Calculated properties

Compound & Symmetry & Theory & Result \\
\hline
cubic TaVMn$_4$ & F$\bar{4}$3m & r2SCAN & absolute value of eQV_zz/h at the vanadium nucleus 0.948 MHz; highest NQR transition frequency for V 0.203 MHz; EFG V$_{zz}$ (Mn) -1.87 ×10²¹ V/m²; EFG asymmetry parameter η at the Mn site 0.16; absolute value of eQV_zz/h at the manganese nucleus 14.9 MHz; highest NQR transition frequency for Mn 4.44 MHz \\
monoclinic RhIr$_2$Sn$_4$ & C2/m & r2SCAN & 4d-projected electron count per Rh site in the occupied bands 8.5; centroid of the occupied Rh 4d PDOS (E$_F$ = 0) -2.70 eV; 5d-projected electron count per Ir site in the occupied bands 8.2; centroid of the occupied Ir 5d PDOS (E$_F$ = 0) -2.56 eV; 5s-projected electron count per Sn site in the occupied bands 1.5; centroid of the occupied Sn 5s PDOS (E$_F$ = 0) -7.42 eV \\
monoclinic Cs$_4$BrClF$_2$ & P2/m & r²SCAN+rVV10 & formation energy from the elements -2.51 eV atom⁻¹ \\
triclinic NpCl$_2$F$_5$ & P$\bar{1}$ & r²SCAN+rVV10 & mean net atomic charge of Np from Bader analysis 3.03 e; mean net atomic charge of Cl from Bader analysis 0.02 e; mean net atomic charge of F from Bader analysis -0.61 e \\